Formula & Symmetry & System & Functional & Remark & Migration energy E$_{m}$ along [100] excluding zero-point energy [eV] & ZPE-corrected migration barrier in the [100] direction (ZPE from r2SCAN) [eV] \\
\hline
orthorhombic nickel monosilicide & No. 62 & N diffusing interstitially & r2SCAN+rVV10 on rescaled r2SCAN geometries & not checked against measurements; one hop wasn't confirmed by a DFT saddle, so a barrier may be higher; reaching this path from the most stable site may cost more & 0.91 & 0.89 \\